crystal, symmetry, system, method, result
SrLaI4, C2/c, "(001) surface, 6.2 Å film", GGA-PBE, avg. NN distance rNN 3.244 angstrom; height difference between the highest and lowest nuclei in the film 4.464 angstrom; min. internuclear distance 3.219 angstrom
Y2BiO2, I4/mmm, -, r²SCAN, DOS within ~0.4 eV of EF 0.119 states/eV per atom